| Compound | Symmetry | Method | Remark | Result | observed |
|---|---|---|---|---|---|
| MnCoNi2 | P4/mmm | r²SCAN | - | site magnetic moment (max.) 3.54 Bohr magnetons; magnetization 1.76 T; absolute value of the spin polarization at EF 39 %; ferromagnetic stabilization energy relative to the lowest competing magnetic order 99.8 meV per magnetic atom | - |
| Al2Co15Y2 | R-3m | r²SCAN | - | site magnetic moment (max.) 1.83 Bohr magnetons; magnetization 1.12 T; absolute value of the spin polarization at EF 46 %; ferromagnetic stabilization energy relative to the lowest competing magnetic order 133 meV per magnetic atom | - |
| NiFr2Cl4 | Cmcm | r²SCAN+U | - | site magnetic moment (max.) 1.67 Bohr magnetons; magnetization 0.00 T; ferromagnetic stabilization energy relative to the lowest competing magnetic order -3.8 meV per magnetic atom | - |
| FeH(OH)F2·H2O | Cm | r²SCAN+rVV10 | - | site magnetic moment (max.) 3.93 Bohr magnetons; magnetization 0.00 T; ferromagnetic stabilization energy relative to the lowest competing magnetic order -111.2 meV per magnetic atom | - |
| Fe5O8 | C2/m | r²SCAN | - | site magnetic moment (max.) 3.70 Bohr magnetons; magnetization 0.17 T; ferromagnetic stabilization energy relative to the lowest competing magnetic order -350 meV per magnetic atom | - |
| Ni | Fm-3m | r²SCAN | - | site magnetic moment (max.) 0.81 Bohr magnetons; magnetization 0.82 T; absolute value of the spin polarization at EF 76 %; ferromagnetic stabilization energy relative to the lowest competing magnetic order 92 meV per magnetic atom | ordered moment = 0.6 μB (fcc, for Ni, 0 K, neutron diffraction), saturation magnetisation = 0.64 T (0 K) |
| Fe3MnGe2O8 | R3m | r²SCAN | - | site magnetic moment (max.) 4.14 Bohr magnetons; magnetization 0.00 T; ferromagnetic stabilization energy relative to the lowest competing magnetic order -15.6 meV per magnetic atom | - |
| ReCoO4 | Immm | r²SCAN+U+rVV10 | - | site magnetic moment (max.) 2.53 Bohr magnetons; magnetization 0.00 T; ferromagnetic stabilization energy relative to the lowest competing magnetic order -34 meV per magnetic atom | - |
| Co2TaTe2 | Pnma | r²SCAN+rVV10 | - | site magnetic moment (max.) 1.12 Bohr magnetons; magnetization 0.00 T; absolute value of the spin polarization at EF 0.0 %; ferromagnetic stabilization energy relative to the lowest competing magnetic order -20 meV per magnetic atom | - |
| Li2Mn3O7B2 | Cc | r²SCAN | - | site magnetic moment (max.) 4.02 Bohr magnetons; magnetization 0.00 T; ferromagnetic stabilization energy relative to the lowest competing magnetic order -133 meV per magnetic atom | - |
| Co4S5 | I-4 | r²SCAN | - | site magnetic moment (max.) 1.94 Bohr magnetons; magnetization 0.00 T; absolute value of the spin polarization at EF 0.0 %; ferromagnetic stabilization energy relative to the lowest competing magnetic order -154 meV per magnetic atom | - |
| TiCrLi2O4 | Imma | r²SCAN | - | site magnetic moment (max.) 2.28 Bohr magnetons; magnetization 0.33 T; absolute value of the spin polarization at EF 100 %; ferromagnetic stabilization energy relative to the lowest competing magnetic order 25.4 meV per magnetic atom | - |
| CoCuF6 | R-3 | HSE06 | - | site magnetic moment (max.) 1.29 Bohr magnetons; magnetization 0.27 T; ferromagnetic stabilization energy relative to the lowest competing magnetic order 49 meV per magnetic atom | - |
| MnMgAs | P-62m | r²SCAN | - | site magnetic moment (max.) 3.63 Bohr magnetons; magnetization 0.00 T; absolute value of the spin polarization at EF 0.0 %; ferromagnetic stabilization energy relative to the lowest competing magnetic order -57.9 meV per magnetic atom | - |
| Fe2O3 | Pnma | r²SCAN+U | - | site magnetic moment (max.) 3.91 Bohr magnetons; magnetization 0.00 T; ferromagnetic stabilization energy relative to the lowest competing magnetic order -254 meV per magnetic atom | Fe2O3 (maghemite (γ)): saturation magnetisation = 0.528 T; Fe2O3 (α, corundum, R-3c): ordered moment = 5 μB (for Fe, approximate, neutron diffraction) |
| USiS | P4/nmm | r²SCAN | the magnetic order is undecided | site magnetic moment (max.) 2.04 Bohr magnetons; magnetization 0.00 T; absolute value of the spin polarization at EF 0.0 %; ferromagnetic stabilization energy relative to the lowest competing magnetic order -1 meV per magnetic atom | - |
| Fe2YO4 | P2/m | r²SCAN+U | - | site magnetic moment (max.) 3.86 Bohr magnetons; magnetization 0.00 T; ferromagnetic stabilization energy relative to the lowest competing magnetic order -65.2 meV per magnetic atom | - |
| TaFeO4 | C2/m | r²SCAN | - | site magnetic moment (max.) 3.80 Bohr magnetons; magnetization 0.00 T; ferromagnetic stabilization energy relative to the lowest competing magnetic order -117 meV per magnetic atom | TaFeO4 (P42/mnm): ordered moment = 2.96 μB (for Fe, 77 K) |
| Ni3MgLi4O8 | R-3m | r²SCANh | - | site magnetic moment (max.) 0.90 Bohr magnetons; magnetization 0.18 T; ferromagnetic stabilization energy relative to the lowest competing magnetic order 1 meV per magnetic atom | - |
| NiCaLiF6 | C2/c | r²SCAN | the magnetic order is undecided | site magnetic moment (max.) 0.84 Bohr magnetons; magnetization 0.11 T; ferromagnetic stabilization energy relative to the lowest competing magnetic order 0.0 meV per magnetic atom | - |
| cubic TiLiS2 | - | PBE | - | site magnetic moment (max.) 0.17 Bohr magnetons; magnetization 0.04 T; absolute value of the spin polarization at EF 6 %; ferromagnetic stabilization energy relative to the lowest competing magnetic order 1 meV per magnetic atom | - |
| CrCo2LiO4 | C2/m | r²SCAN+U | - | site magnetic moment (max.) 2.59 Bohr magnetons; magnetization 1.43 T; ferromagnetic stabilization energy relative to the lowest competing magnetic order 7 meV per magnetic atom | - |
| PtVNb2 | Ama2 | PBE | - | site magnetic moment (max.) 0.41 Bohr magnetons; magnetization 0.08 T; absolute value of the spin polarization at EF 29 %; ferromagnetic stabilization energy relative to the lowest competing magnetic order 0.0 meV per magnetic atom | - |
| ZnAgTi2 | I4/mmm | r²SCAN | - | site magnetic moment (max.) 0.82 Bohr magnetons; magnetization 0.00 T; absolute value of the spin polarization at EF 0.0 %; ferromagnetic stabilization energy relative to the lowest competing magnetic order -4 meV per magnetic atom | - |